Simulation summary

rev-vdW-DF2 gives Pt impurity at the coincidence-matched Cu(111)/bilayer-graphene heterointerface (one solute atom per 0.66 nm², matched at 12:13 surface cells, rotated by 16.1°, graphene strained by -1.5% and -1.5%) (remark: the same calculation in r2SCAN missed its lab check; an idealized interface, with no sites tried inside the graphene) a Rice-Wang ΔW_sep per solute, solute retained on the cleaved Cu surface (< 0 embrittling) of 0.04 eV.